First-principles data

Formula  Symmetry  System  Theory  Remark  Result
the gas-phase dissociation BMe2Et⁺ → BMe2⁺ + C2H5  -  -  ωB97M-V//ωB97X-D3(BJ)  not checked against measurements  dissociation energy at 0 K 0.87 eV
amorphous phase of In-Ga-Zn-O with 1:3:2 cation stoichiometry  -  O atom (bonded to 1 Ga and 3 Zn; 2.98 Å from the defect) at an O vacancy holding two H (charge +2; as one H on metal and a hydroxyl; the missing O was bonded to 1 In, 1 Ga and 2 Zn; nearest metals Ga at 1.7 Å, Zn at 2.1 Å, Zn at 2.3 Å, In at 2.8 Å and Ga at 3.5 Å)  DFT (r2SCAN)  such values missed their lab check; a learned potential made the glass  ¹⁷O QCC (C_Q) 2.87 MHz; quadrupolar asymmetry 0.49
electron-impact dissociative attachment of TaO₂Cl gas forming TaO₂ and Cl⁻  -  -  CCSD(T)//ωB97X-D3(BJ)  not checked against measurements  thermochemical threshold E_th(0 K) 1.02 eV
cubic CoSi₂  Fm3̄m  Sn-on-Si substitution (SnSi), rich limits set by the pure elements or spontaneous vacancies, ignoring other compounds  PBEsol on r²SCAN geometries  not checked against measurements  Sn impurity formation energy in the Co-rich limit, referenced to bulk Sn 0.92 eV; Sn impurity formation energy in the Si-rich limit, referenced to bulk Sn 1.79 eV
InGaZnO₄ (amorphous, bare surface)  -  surface O atom (bonded to Ga, and to Mo of the adsorbate; 0.3 Å above the adsorbate-free surface's top heavy atom) beside reacted MoO2Cl2 (split into ClMoO2 (on Ga and O) and Cl (on Zn)), coverage 0.86 per nm²  r²SCAN on r²SCAN+rVV10 geometries  one small patch, and a learned potential made the glass; other products may be lower; less sure, as electrons probably drifted into a level that the hole pulls down  Bader charge of O with the core hole (hole charge included) -0.65 e
cubic Al  Fm3̄m  migration of a lattice Al atom into a neighboring V_Al site, 2.83 Å jump with fractional vector 0, 0.5, 0.5  RPBE + a wind-force scattering model  the same calculation in r2SCAN missed its lab check  K (= Z*_w·ρ, j ∥ jump direction, negative along the electron flow) -90 μΩ cm
Si  -  Mn on a lattice site (MnSi), neutral, 3 unpaired electrons, 1e20 defects/cm³  r²SCAN + T-matrix and Boltzmann transport  this method missed its lab check; leaves out scattering by the defect's spin or reorientation; rough, as its electronic state depends on the k-points; sensitive to a small gap between the defect's levels  lattice thermal conductivity κ_L at 200 K 47.0 W/(m·K); lattice thermal conductivity κ_L at 400 K 33.8 W/(m·K); lattice thermal conductivity κ_L at 600 K 26.5 W/(m·K)
first intermediate in the aqueous cleavage of the B-O bond of B(OH)2-OSi(OH)3 (a cluster model of borosilicate glass) by HF with HCl  -  3 further explicit waters, etchant at 1 mol/L, its parts already together, associative path; at this point: adduct  ωB97M-V/SMD//B3LYP-D4  -  B–O(leaving group) Wiberg bond index 0.70; IAO-derived charge of the boron center 0.95 e; IAO charge on the leaving O -0.90 e; Wiberg index of the B–F bond just formed 0.68
the aqueous cleavage of the Si-O bond of Si(NHSiH3)(OSiH3)(OH)-OSiH3 (a cluster model of silicon oxynitride) by OH⁻  -  3 further explicit waters, etchant at 1 mol/L, associative path  PBE0-D3(BJ)/SMD//B3LYP-D4  this method missed its lab check; the change with temperature is unreliable  common logarithm of the transition-state theory (TST) rate per bond per second in 1 molar etchant at 80 °C 4.8
amorphous HfO₂ with 6.7×10¹⁴ OH/cm²  -  reaction O-H* + Hf(NEtMe)4 → O-Hf(NEtMe)3* + HNEtMe (Hf(NEtMe)4 = tetrakis(ethylmethylamido)hafnium) at a full inhibitor layer of butylphosphonic acid (bound by BuPO3H2 + OH* → PC4H10O3* + H2O; 3.3 per nm²), less one molecule per cell,, 1.19 nm² cell, gas at 10 Pa  transition-state theory on HSE06-D3(BJ)//r²SCAN+rVV10  not checked against measurements; one patch of a glass that a learned potential made; with estimated vibrations  log10 of the net rate per site in s⁻¹ at 150 °C, ignoring competing reactions 2.2; log10 of the net rate per site in s⁻¹ at 250 °C, ignoring competing reactions 0.9; log10 of the net rate per site in s⁻¹ at 350 °C, ignoring competing reactions -0.4
carbon-doped oxide (SiCOH) with one CH3 for every three Si (amorphous Si₃₀C₁₀O₅₅H₃₀ model)  -  one HCl molecule, at one cell's bottleneck, centred 1.13 Å from the nearest atom of the undisturbed glass, closest contact H to O 1.73 Å, at the transition state  r²SCAN+rVV10  the glass is a bond-switching model; the top is approximate, as no saddle converged  highest harmonic frequency of the guest (host atoms fixed) 2560 cm-1; harmonic wavenumber ν̃ of the 2nd highest guest mode in a rigid glass matrix 580 cm-1; 3rd highest guest harmonic frequency in the frozen-host approximation 440 cm-1; 4th largest harmonic wavenumber of the guest species with the host immobilized 180 cm-1; 5th largest harmonic wavenumber of the guest species with the host immobilized 90 cm-1
gaseous Si(nPr)F3  -  name: trifluoro(propyl)silane  PBE0-D3(BJ)//ωB97X-D3(BJ)  not checked against measurements  VIE 11.48 eV; AIE 10.41 eV
electron-induced dipolar dissociation of gaseous SiH₃(OCH₂CF₃) into H⁻ and rearranged SiH₂(OCH₂CF₃)⁺  -  -  CCSD(T)//ωB97X-D3(BJ)  not checked against measurements  thermochemical threshold E_th(0 K) 9.71 eV
solid Cu3(C5HF6N2)3 (C5HF6N2 has SMILES FC(F)(F)c1cc(C(F)(F)F)[n-]n1)  -  molecular crystal, space group P-1, 2 formula units per primitive cell  rev-vdW-DF2  -  D_calc 2.384 g/cm^3; lowest optic mode frequency at the Brillouin-zone centre 15 cm-1
MoSi₂(101̄1) surface reaction HCN* → CN* + H* (hexagonal crystal structure, Si-terminated slab)  -  -  harmonic transition-state theory on r²SCAN+rVV10//rev-vdW-DF2  the same calculation in rev-vdW-DF2 missed its lab check on barriers; the surface itself rearranges; no saddle, as the path falls straight to the products  decadic logarithm of the forward rate coefficient in s⁻¹ at 200 °C 2.1; decadic logarithm of the forward rate coefficient in s⁻¹ at 300 °C 4.4; decadic logarithm of the forward rate coefficient in s⁻¹ at 400 °C 6.0; log10 of the reverse rate constant in s⁻¹ at 300 °C, per site at unit coverages 5.0; common logarithm of the reaction probability per molecule striking the surface from the gas at 300 °C 0.0
α-Al2O3  R-3c  Na on Al's site  DD-RSH-CAM  -  shortest Na–O bond length, q = 0 1.95 Å; distance of the Na atom from the lattice site, charge 0 0.30 Å; shortest Na–O bond length, q = -1 2.03 Å; distance of the Na atom from the lattice site, charge -1 0.16 Å; shortest Na–O bond length, q = -2 2.03 Å; distance of the Na atom from the lattice site, charge -2 0.15 Å